Simulation summary

| Compound | Space group | Theory | Width of hyperbolic range [eV] | Mean interband ε2 from 800 to 2500 nm |
|---|---|---|---|---|
| Ba₂AgGa₄Sn₃ | P-4m2 | r2SCAN meta-GGA | 0.00 | 36 |